DFT results

[PBE] cadmium mercury zinc sulfide (CdHgZn2S4) in No. 156, +2.4% biaxial strain in the (0001) plane: calculated band gap = 0.7 eV
[r2SCAN] ScNbNi2 in Pm, +3% uniaxial strain along [001]: calculated band gap = 0.0 eV
[PBE0] w-AlN: calculated band gap = 6.5 eV [lab value: band gap 6.2 eV (adamantine, 300 K)]
[PBE] hafnium chromium nitride (Hf3CrN4) in No. 12, on the lattice of Ti3CrN4: calculated band gap = 0.0 eV